tetragonal GeSi₃ (P-4m2), Ru atom occupying a Si lattice site, an ordered alloy, on the 1c site with 4 Si neighbours at a mean 2.36 Å by DD-RSH-CAM → distance from the Ru atom to its nearest neighbour, Si (charge 0) 2.29 Å, displacement of the Ru atom from the lattice site (charge 0) 0.05 Å
4H-silicon carbide (P6₃mc), Ru interstitial defect by DD-RSH-CAM → distance from the Ru atom to its nearest neighbour, Si (charge +2) 2.15 Å, distance from the Ru atom to its nearest neighbour, Si (charge +1) 2.14 Å, distance from the Ru atom to its nearest neighbour, C (charge -1) 1.98 Å, distance from the Ru atom to its nearest neighbour, C (charge -2) 2.09 Å
zinc-blende GeSi, Ru atom occupying a Ge lattice site by DD-RSH-CAM → distance from the Ru atom to its nearest neighbour, Si (charge 0) 2.30 Å, displacement of the Ru atom from the lattice site (charge 0) 0.07 Å, distance from the Ru atom to its nearest neighbour, Si (charge -1) 2.27 Å, displacement of the Ru atom from the lattice site (charge -1) 0.12 Å